crystal  symmetry  system  method  remark  result
As2Ge3Te6  R-3m, rhombohedral  CB electrons  r2SCAN with spin–orbit coupling  The undoped crystal's own electrons and holes change the coefficient by 10 μV/K or more up to 10¹⁸ per cm³ at 300 K, up to 10²⁰ at 600 K and up to 10²⁰ at 900 K, and the second set's often at heavier doping and lower temperature too. Those values, of which some even have their sign reversed, hang on the gap, and on giving electrons and holes the same relaxation time. r2SCAN usually makes a gap too narrow  Seebeck coefficient α for a doping density of 1e+18/cm³ at 600 K 56 uV/K; Seebeck coefficient α for a doping density of 1e+19/cm³ at 600 K -44 uV/K; Seebeck coefficient α for a doping density of 1e+20/cm³ at 600 K -199 uV/K; Seebeck coefficient α for a doping density of 1e+21/cm³ at 600 K -117 uV/K
B2Hf3Ir5  P4/mbm, tetragonal  hole carriers  HSE06 with spin–orbit coupling  -  Seebeck coefficient α for a doping density of 1e+18/cm³ at 600 K -1 uV/K; Seebeck coefficient α for a doping density of 1e+19/cm³ at 600 K -1 uV/K; Seebeck coefficient α for a doping density of 1e+21/cm³ at 600 K -3 uV/K
Nb2PdS6  C2/m, monoclinic  hole carriers  HSE06 with spin–orbit coupling  -  Seebeck coefficient α for a doping density of 1e+19/cm³ at 600 K 5 uV/K
cadmium monosulfide  P63mc, hexagonal  hole carriers  HSE06 with spin–orbit coupling  -  Seebeck coefficient α for a doping density of 1e+18/cm³ at 600 K 666 uV/K; Seebeck coefficient α for a doping density of 1e+19/cm³ at 600 K 469 uV/K; Seebeck coefficient α for a doping density of 1e+21/cm³ at 600 K 117 uV/K
BaDy2O5Pd  P4/mbm, tetragonal  hole carriers  HSE06  -  Seebeck coefficient α for a doping density of 1e+18/cm³ at 600 K 823 uV/K; Seebeck coefficient α for a doping density of 1e+19/cm³ at 600 K 624 uV/K; Seebeck coefficient α for a doping density of 1e+20/cm³ at 600 K 427 uV/K; Seebeck coefficient α for a doping density of 1e+21/cm³ at 600 K 234 uV/K
Bi2S2Se  R-3m, rhombohedral  hole carriers  r2SCAN with spin–orbit coupling  The undoped crystal's own electrons and holes change the coefficient by 10 μV/K or more up to 10¹⁹ per cm³ at 600 K and up to 10²⁰ at 900 K, and the second set's often at heavier doping and lower temperature too. Those values, of which some even have their sign reversed, hang on the gap, and on giving electrons and holes the same relaxation time. r2SCAN usually makes a gap too narrow. HSE06 gives these bands a gap of 0.62 eV  Seebeck coefficient α for a doping density of 1e+18/cm³ at 600 K 63 uV/K
27R-carborundum  -  CB electrons  r2SCAN with spin–orbit coupling  -  Seebeck coefficient α for a doping density of 1e+18/cm³ at 600 K -562 uV/K; Seebeck coefficient α for a doping density of 1e+19/cm³ at 600 K -365 uV/K; Seebeck coefficient α for a doping density of 1e+20/cm³ at 600 K -173 uV/K; Seebeck coefficient α for a doping density of 1e+21/cm³ at 600 K -61 uV/K
Tl2Sr(SeO4)2  R-3m  holes  HSE06 with spin–orbit coupling  -  Seebeck coefficient α for a doping density of 1e+18/cm³ at 600 K 840 uV/K; Seebeck coefficient α for a doping density of 1e+19/cm³ at 600 K 641 uV/K; Seebeck coefficient α for a doping density of 1e+20/cm³ at 600 K 443 uV/K; Seebeck coefficient α for a doping density of 1e+21/cm³ at 600 K 246 uV/K